{"formula": "a-InGaZnO4 at a low density of 5.24 g/cm³", "case": "O atom (bonded to 2 Ga and 1 Zn; 3.96 Å from the defect) at interstitial H (charge -1; as a hydroxyl; nearest metals Zn at 2.5 Å, In at 2.5 Å, In at 2.6 Å, Zn at 2.6 Å and In at 3.6 Å)", "xc": "HSE06 on r²SCAN geometries", "remark": "such values missed their lab check; a learned potential made the glass; metals trap two of the electrons, and in HSE06 such forms are almost never as stable as charge +1; includes a lasting rearrangement of the glass", "electric quadrupole coupling constant C_Q of the O-17 nucleus [MHz]": 5.68}
{"formula": "HCl on the silanol-free α-quartz SiO2(0001) surface terminated by Si–O–Si bridges", "case": "molecular adsorption, coverage 0.70 nm⁻²", "xc": "RPA@PBEsol//r²SCAN+rVV10", "remark": "not checked against measurements", "adsorption energy, negative when adsorption is favourable [eV]": -0.15}
{"formula": "Ru(TMM)(CO)3/NH3/H2 ABC-type thermal ALD process for Ru on Ru(0001)", "case": "doses: 10 Pa for 2 s then 100 Pa for 10 s then 100 Pa for 10 s, with 5 s purges, tmm: trimethylenemethane", "xc": "a mean-field microkinetic model on optB88-vdW//rev-vdW-DF2 (worse than guessing on published processes)", "remark": "this model missed its lab check; the model has no sink for the precursor's carbon, so any that stays limits growth; self-limited growth, with solid C favoured", "net Ru GPC at 200 °C [atoms/nm²]": 0.45, "net Ru GPC at 300 °C [atoms/nm²]": 3.3}
{"formula": "amorphous HfO2 with 6.7×10¹⁴ OH/cm²", "case": "reaction [C2H5S]* + HfCl4 → Cl* + [C2H5S]HfCl3 at a full inhibitor layer of ethanethiol (bound by EtSH + OH* → C2H5S* + H2O; 3.3 per nm²), lateral cell area 1.19 nm², under 10 Pa of gas", "xc": "transition-state theory on ωB97M-V//r²SCAN+rVV10", "remark": "not checked against measurements; from a constrained structure, not a true saddle; one patch of a glass that a learned potential made; the constraint may raise the top; the products lie above the transition state; with estimated vibrations", "lg(k/s⁻¹) for the reaction starting from the adsorbed state, 250 °C": 3.6}